With DD-PBE0 on HSE06 geometries, we obtain for N$_\text{Ga}$ in gallium nitride (charge -1, spin 1/2, about Cs symmetry, nucleus: Ga with 4 N at 1.91 to 1.98 Å, 3.0 Å from the atom with the most spin, mean of 2 alike) (remark: the isotropic part lacks core polarization) an isotropic hf interaction constant a of ⁶⁹Ga of 63.9 MHz and a dipolar hyperfine coupling T(⁶⁹Ga) (A∥ = A$_{iso}$ + 2T) of 4.78 MHz.